First-principles data

a-HfO₂ (6.7 OH/nm²), reaction O-H* + HfCl4 → O-HfCl3* + HCl at a full inhibitor layer of butyl(dimethylamino)dimethylsilane (bound by SiMe2(nBu)(NMe2) + H* → SiC6H15* + C2H7N; 2.5 per nm²), less one molecule per cell,, 1.19 nm² cell, gas at 10 Pa / transition-state theory on rev-vdW-DF2//r2SCAN+rVV10 (remark: not checked against measurements; one patch of a glass that a learned potential made; with estimated vibrations) / Arrhenius activation energy of the reaction from the adsorbed state at 250 °C 0.99 eV / lg(k/s⁻¹) for the reaction starting from the adsorbed state, 250 °C 3.6 / common logarithm of the rate coefficient for the reverse process (per second) at 250 °C 10.8 / log10 of the reaction probability per surface collision at 250 °C -0.9
bare ruthenium(0001), tris(acetylacetonato)ruthenium adsorbed on a full inhibitor layer of butanethiol (bound by BuSH → C4H9S* + ½ H2; 5.7 per nm²), 1.57 nm² cell / r2SCAN+rVV10 (remark: not checked against measurements) / molecular adsorption energy (negative if bound) -0.77 eV
a-Al₂O₃ (7.2 OH/nm²), reaction O-[C3H9Si]* + MoO2(acac)2 → O-MoO(acac)2(O[C3H9Si])* (MoO2(acac)2 = bis(acetylacetonato)dioxomolybdenum) at a full inhibitor layer of (dimethylamino)trimethylsilane (bound by SiMe3(NMe2) + H* → SiC3H9* + C2H7N; 2.7 per nm²), 1.11 nm² cell, gas at 10 Pa / transition-state theory on HSE06-D3(BJ)//r2SCAN+rVV10 (remark: not checked against measurements; one patch of a glass that a learned potential made; the product can fall back, so it assumes a further step that takes 1 s; the slab has a lower form; with estimated vibrations) / log10 of the site-normalized net reaction rate in s⁻¹ at 150 °C, with competing channels neglected -22.5 / log10 of the site-normalized net reaction rate in s⁻¹ at 250 °C, with competing channels neglected -21.6 / log10 of the site-normalized net reaction rate in s⁻¹ at 350 °C, with competing channels neglected -20.9
TiN(111) with 1 ML of O in the next N positions and H on 1/3 of the O, holding the O-MoOCl₃* left by O-H* + MoOCl₄ → O-MoOCl₃* + HCl, H2 adsorbed, 0.93 nm² cell / r2SCAN+rVV10 (remark: the precursor's own reaction is doubtful) / d(H_ads–O_surf), shortest 2.60 Å / net Bader charge on the adsorbed molecule 0.00 e
(101) surface of α-cristobalite SiO₂ with 4.9 Si–H bonds per nm², reaction Si-H* + Hf(NEtMe)4 → Si-Hf(NEtMe)3* + HNEtMe (Hf(NEtMe)4 = tetrakis(ethylmethylamido)hafnium), 1.63 nm² cell, gas at 10 Pa / transition-state theory on rev-vdW-DF2//r2SCAN+rVV10 (remark: this method missed its lab check on sticking probabilities; with estimated vibrations) / lg(k/s⁻¹) for the reaction starting from the adsorbed state, 250 °C -2.6
bare Mo(110), reaction [C4H7O]* + MoF6 → F* + [C4H7O]MoF5* at a full inhibitor layer of butanal (bound by butanal → C4H7O* + ½ H2; 5.9 per nm²), less one molecule per cell,, 1.54 nm² cell, gas at 10 Pa / transition-state theory on rev-vdW-DF2//r2SCAN+rVV10 (remark: not checked against measurements; from a constrained structure, not a true saddle; the adsorbed precursor is ionized, so this holds only at about one per cell; the product can fall back, so it assumes a further step that takes 1 s; with estimated vibrations) / log10 of the site-normalized net reaction rate in s⁻¹ at 250 °C, with competing channels neglected -4.6 / log10 of the site-normalized net reaction rate in s⁻¹ at 400 °C, with competing channels neglected -5.5 / log10 of the site-normalized net reaction rate in s⁻¹ at 550 °C, with competing channels neglected -6.7
hydroxylated (0001) surface of wurtzite ZnO with 5.6 bridging OH groups per nm², reaction O-H* + MoF6 → O-MoF5* + HF (with that O pulled off the surface in the product's settled form), 1.08 nm² cell / optB88-vdW//r2SCAN+rVV10 (remark: r2SCAN+rVV10 missed its lab check on barriers; includes a rearrangement of the surface; the polar slab has an unscreened field; the saddle may be that of another motion) / activation barrier from the adsorbed state 0.95 eV
disordered RuO₂/Ru(0001) with 3.8 OH nm⁻², a stand-in for ruthenium's native oxide, reaction AlMe2(OiPr) → AlMe(OiPr)* + Me* (AlMe2(OiPr) = isopropoxodimethylaluminium), 1.57 nm² cell / rev-vdW-DF2//r2SCAN+rVV10 (remark: r2SCAN+rVV10 missed its lab check on barriers; a higher saddle may lie on the way; a lower, reacted state exists; a structure isn't fully relaxed; its electronic state is in doubt; one patch of a glass that a learned potential made; the adsorbed molecule has a nearly broken bond; the reference surface relaxed to a lower form) / activation barrier from the adsorbed state 0.10 eV